* bimolecular gas-phase exchange RuF5 + AlH(CH3)2 → RuHF4 + Al(CH3)2F: r2SCAN-D4//ωB97X-D3(BJ) (remark: not checked against measurements) ΔH$_r$(T = 298 K) -259.3 kJ mol⁻¹
* bare Mo(110), reaction C5H9O* → C4H9* + CO* at a full inhibitor layer of pivalic acid (bound by tBuCOOH → C5H9O* + O* + ½ H2; 2.6 per nm²), 1.54 nm² cell: RPBE//r2SCAN+rVV10 (remark: r2SCAN+rVV10 missed its lab check on layers' densities and losses) activation energy E$_a$ 1.85 eV